{"formula": "In dangling bond (backed by two P and one O) with Si in place of the In near the interface of Al2O3 on In-terminated InP(001)", "case": "depth 0.4 Å in InP from interface 1, upper cation-terminated InP(001)/Al₂O₃ interface", "xc": "TASK", "remark": "one site in one model; one charge is only metastable; a nearby site is lower; a lower state of another sort isn't counted; the same calculation in HSE06 missed its lab check", "(0/-1) charge transition level above the VBM of InP [eV]": 2.71}